Q: What does r2SCAN+rVV10 give for the reaction SiH4(g) + Cl* → H* + SiH3Cl(g) (exchange with a surface group; the two bonds swap partners) at a surface Ge atom next to Si on Cl-passivated Si(001)-(2×1) (2.36 nm² surface cell) (remark: not checked against measurements; other bonds change too)?
A: The activation barrier relative to the adsorbed state is 1.36 eV, the relative energy of the transition state (zero = separated reactants) is 1.23 eV and the barrier for the back reaction of the adsorbed products is 1.37 eV.